crystal & space group & case & method & result \\
\hline
CsYZnTe3 & Cmcm & temperature: 300 & Boltzmann equation in the hybrid HSE06 & HSE06-BTE ⟨κ_l⟩ at 300 K 0.82 W/(m·K); min. principal κ_L (300 K, BTE, HSE06) 0.31 W/(m·K); anisotropy factor κ_lat(max)/κ_lat(min) at T = 300 K from the BTE with the HSE06 hybrid functional 4.31; HSE06-BTE average phonon linewidth normalized by frequency at 300 K 3.13 %; coherence fraction κ_C/κ_L at 300 K (HSE06, BTE) 10.45 % \\
Zr8Al4C11 & R-3m & spin-orbit: if heavy & DFT-r2SCAN & r2SCAN square-wire resistivity ρ (w = 8 nm, T = 300 K, any SOC correction included) 52.1 μΩ-cm \\
Sn6SiO8 & No. 216 & (110) surface & DFT-r2SCAN & surface energy per unit area 0.44 J/m2 \\
ZnGa2SnN4 & No. 7 & - & DFT-HSE06 & net spin moment 0.00 μ_B/atom \\